DFT results

r2SCAN+rVV10 predicts that ordered ZrSe₁.₅S₁.₅ (001) [Pm] has a specific surface energy of 0.17 J/m2.

r2SCAN+DMFT at 600 K with a fixed double counting, paramagnetic, with an assumed rate for phonons predicts that Mn₆AlSi [C2/m] (double counting: fixed, bands: r2scan, kelvin: 600) has a ρ_DMFT(600 K) of 152 μΩ-cm and a DMFT thermopower in the paramagnetic state at 600 K of 6 μV/K.